DFT results

ZrCo4P2 (space group P4_2/mnm, no. 136), (001) surface, 3.5 Å thin film by HSE (remark: doubtful) -> electron affinity χ 4.03 eV
In2AlF6 (space group C2/m), (010) surface, 14.5 Å film by DFT-LDA -> DOS near E_F (about ±0.2 eV) 0.061 states/eV per atom
Ba3SrNb2O9 (space group P-3m1, no. 164), Zr(Nb) defect, 1/4 substitution by DFT-LDA -> net spin magnetic moment per cell 0.981 μ_B, largest atomic spin magnetic moment 0.276 μ_B
Ga6Te2Se3S (space group Cm), sheet, 1 layer by r2SCAN+D3(BJ) -> ΔH_f -0.52 eV/atom
AgIn2PTe2 (space group I-4m2) by r2SCANh -> theoretical bandgap energy 0.73 eV
wadsleyite-type zinc silicate, In(Zn) defect (site 2 of 3), 1/8 substitution by rev-vdW-DF2 (remark: doubtful: it includes the strain energy of another functional's geometry) -> ΔE_sub 1.82 eV
Cs2SnCl2I2 (space group I4/mmm, no. 139) by PBEsol+D3 -> average electron effective mass 0.27 m0
RhAuIn4, (101)-cut slab, ~7 Å slab cut parallel to {111} of the cubic parent structure, with Tl occupying the outermost In sites by DFT-LDA (remark: doubtful) -> DOS near E_F (about ±0.2 eV) 0.539 states/eV per atom
Ti4CoBi2 (space group I4/mcm, no. 140), (101) surface, 4.4 Å thin film by GGA-PBEsol -> work function 4.15 eV
BaGa2Ge2 (space group P-3m1, no. 164) by rev-vdW-DF2 -> DOS near E_F (about ±0.2 eV) 0.252 states/eV per atom
NbRuCo4 (space group F-43m) by AM05 -> DOS near E_F (about ±0.4 eV) 1.349 states/eV per atom, near-E_F spin polarization -42.13 %, largest atomic spin magnetic moment 1.431 μ_B
LiOsCl6 (space group C2/m, no. 12), neutral Cl(Li) defect, 32-site supercell, all Δμ = 0 relative to the elemental phases by HSE (remark: doubtful: it includes the strain energy of another functional's geometry) -> defect formation energy 5.13 eV